Formula, System, Functional, r(Y-N) (center to ligand) [Å], Bond angle ∠(N–Y–N) [°]
gaseous Y(NH2)2⁻, "singlet, anion of: diamidoyttrium", ωB97X-D3(BJ), 2.166, 117